Calculated properties

[DFT-HSE06] anatase (titania), Ge(i) diffusion, path: the lowest for long-range travel, charge +4 (remark: not checked against measurements): lowest principal value of the migration dipole tensor, P_saddle − ⟨P_ground⟩ with the ground state averaged over its orientations (positive when it dilates the lattice) = -3.5 eV, middle principal value of the elastic dipole difference between the transition state and the orientational average of the ground state, positive for expansion = -1.9 eV, maximum eigenvalue of the elastic dipole difference P_saddle − ⟨Pgs⟩, with ⟨ ⟩ the average over orientations (positive = expansive) = 2.4 eV
[DFT-r2SCAN] MgO (Fm-3m), Cu migration by the interstitial mechanism, path: the lowest for long-range travel, charge +1 (remark: not checked against measurements): lowest principal value of the migration dipole tensor, P_saddle − ⟨P_ground⟩ with the ground state averaged over its orientations (positive when it dilates the lattice) = -11.8 eV, middle principal value of the elastic dipole difference between the transition state and the orientational average of the ground state, positive for expansion = 3.1 eV, maximum eigenvalue of the elastic dipole difference P_saddle − ⟨Pgs⟩, with ⟨ ⟩ the average over orientations (positive = expansive) = 12.3 eV
[DFT-PBEsol] Si (silicon), Ca(i) diffusion, path: the lowest for long-range travel, charge +2 (remark: the same calculation in r2SCAN missed its lab check): lowest principal value of the migration dipole tensor, P_saddle − ⟨P_ground⟩ with the ground state averaged over its orientations (positive when it dilates the lattice) = -8.9 eV, middle principal value of the elastic dipole difference between the transition state and the orientational average of the ground state, positive for expansion = 7.3 eV, maximum eigenvalue of the elastic dipole difference P_saddle − ⟨Pgs⟩, with ⟨ ⟩ the average over orientations (positive = expansive) = 7.3 eV
[DFT-r2SCAN] ZnO (zinc(II) oxide), Li(i) diffusion, path: the lowest for long-range travel along one line, charge +1 (remark: a rival form or path lies close; not checked against measurements): lowest principal value of the migration dipole tensor, P_saddle − ⟨P_ground⟩ with the ground state averaged over its orientations (positive when it dilates the lattice) = -0.9 eV, middle principal value of the elastic dipole difference between the transition state and the orientational average of the ground state, positive for expansion = 2.1 eV, maximum eigenvalue of the elastic dipole difference P_saddle − ⟨Pgs⟩, with ⟨ ⟩ the average over orientations (positive = expansive) = 2.1 eV
[DFT-HSE06] alpha-quartz SiO2 (P3221), Pd migration by the interstitial mechanism, path: the lowest for long-range travel along one line, charge 0 (remark: a rival form or path lies close; not checked against measurements): lowest principal value of the migration dipole tensor, P_saddle − ⟨P_ground⟩ with the ground state averaged over its orientations (positive when it dilates the lattice) = -1.9 eV, middle principal value of the elastic dipole difference between the transition state and the orientational average of the ground state, positive for expansion = 0.2 eV, maximum eigenvalue of the elastic dipole difference P_saddle − ⟨Pgs⟩, with ⟨ ⟩ the average over orientations (positive = expansive) = 4.7 eV
[DFT-PBEsol] InGaZnO4 (IGZO) (P2/m, No. 10), N(i) diffusion, with its cations ordered, path: the lowest for long-range travel along one line, charge +3 (remark: a rival form or path lies close; not checked against measurements): lowest principal value of the migration dipole tensor, P_saddle − ⟨P_ground⟩ with the ground state averaged over its orientations (positive when it dilates the lattice) = -7.2 eV, middle principal value of the elastic dipole difference between the transition state and the orientational average of the ground state, positive for expansion = -5.9 eV, maximum eigenvalue of the elastic dipole difference P_saddle − ⟨Pgs⟩, with ⟨ ⟩ the average over orientations (positive = expansive) = 2.1 eV
[DFT-HSE06] InP (indium(III) phosphide), Al(i) diffusion, path: the lowest for long-range travel, charge +3 (remark: the same calculation in r2SCAN missed its lab check): lowest principal value of the migration dipole tensor, P_saddle − ⟨P_ground⟩ with the ground state averaged over its orientations (positive when it dilates the lattice) = -5.9 eV, middle principal value of the elastic dipole difference between the transition state and the orientational average of the ground state, positive for expansion = -3.6 eV, maximum eigenvalue of the elastic dipole difference P_saddle − ⟨Pgs⟩, with ⟨ ⟩ the average over orientations (positive = expansive) = 0.5 eV
[DFT-PBEsol] monoclinic hafnia (P21/c, No. 14), Fe(i) diffusion, path: the lowest for long-range travel, charge +3 (remark: a change of spin could lower the barrier; a rival form or path lies close; the supercell may bias an open shell's anisotropy; not checked against measurements): lowest principal value of the migration dipole tensor, P_saddle − ⟨P_ground⟩ with the ground state averaged over its orientations (positive when it dilates the lattice) = 0.8 eV, middle principal value of the elastic dipole difference between the transition state and the orientational average of the ground state, positive for expansion = 8.8 eV, maximum eigenvalue of the elastic dipole difference P_saddle − ⟨Pgs⟩, with ⟨ ⟩ the average over orientations (positive = expansive) = 18.0 eV
[DFT-r2SCAN] Al (Fm-3m), O migration by the interstitial mechanism, path: the lowest for long-range travel (remark: the same calculation in PBEsol missed its lab check): lowest principal value of the migration dipole tensor, P_saddle − ⟨P_ground⟩ with the ground state averaged over its orientations (positive when it dilates the lattice) = -1.9 eV, middle principal value of the elastic dipole difference between the transition state and the orientational average of the ground state, positive for expansion = 2.0 eV, maximum eigenvalue of the elastic dipole difference P_saddle − ⟨Pgs⟩, with ⟨ ⟩ the average over orientations (positive = expansive) = 3.2 eV
[DFT-r2SCAN] monoclinic ZrO2 (P21/c), Cu migration by the interstitial mechanism, path: the lowest for long-range travel within one plane, charge +1 (remark: not checked against measurements): lowest principal value of the migration dipole tensor, P_saddle − ⟨P_ground⟩ with the ground state averaged over its orientations (positive when it dilates the lattice) = -2.2 eV, middle principal value of the elastic dipole difference between the transition state and the orientational average of the ground state, positive for expansion = 12.7 eV, maximum eigenvalue of the elastic dipole difference P_saddle − ⟨Pgs⟩, with ⟨ ⟩ the average over orientations (positive = expansive) = 16.2 eV
[DFT-PBEsol] Mo (Im-3m), W migration by the vacancy mechanism, path: the lowest for long-range travel, on Mo's site, paired with a vacancy of Mo (remark: a rival form or path lies close; this method missed its lab check): lowest principal value of the migration dipole tensor, P_saddle − ⟨P_ground⟩ with the ground state averaged over its orientations (positive when it dilates the lattice) = -4.9 eV, middle principal value of the elastic dipole difference between the transition state and the orientational average of the ground state, positive for expansion = 2.0 eV, maximum eigenvalue of the elastic dipole difference P_saddle − ⟨Pgs⟩, with ⟨ ⟩ the average over orientations (positive = expansive) = 2.0 eV
[DFT-HSE06] AlAs (aluminum arsenide), B(i) diffusion, path: the lowest for long-range travel, charge +1 (remark: a rival form or path lies close; not checked against measurements): lowest principal value of the migration dipole tensor, P_saddle − ⟨P_ground⟩ with the ground state averaged over its orientations (positive when it dilates the lattice) = -5.6 eV, middle principal value of the elastic dipole difference between the transition state and the orientational average of the ground state, positive for expansion = -4.5 eV, maximum eigenvalue of the elastic dipole difference P_saddle − ⟨Pgs⟩, with ⟨ ⟩ the average over orientations (positive = expansive) = -3.9 eV